Simulation summary

Compound	System	Method	Remark	Result
Si-Si oxidation in SiH2(SiH3)-SiH3 (Si cluster model) by aqueous H2O2 + HCl	3 additional explicit water molecules, 1 M preassociated etchant, single-step oxidation	r²SCAN-D4/SMD//B3LYP-D4	this method missed its lab check	free-energy barrier relative to infinitely separated reactants, 2 Si-O bonds form, Si-Si breaks, O-O breaks, 2 H transfers, 25 °C 100.6 kJ/mol
the aqueous oxidation of the Ge-Ge bond of GeH(SiH3)2-GeH3 (a cluster model of SiGe) by peracetic acid	3 further explicit waters, etchant at 1 mol/L, one-step oxidation	ωB97M-V/C-PCM//B3LYP-D4	this method missed its lab check; probably too high, as this functional overestimates saddles with a long O-O bond	ΔG_TS relative to separated reactants, 2 Ge-O bond formations, Ge-Ge scission, O-O scission and H transfer, 25 °C 165.6 kJ/mol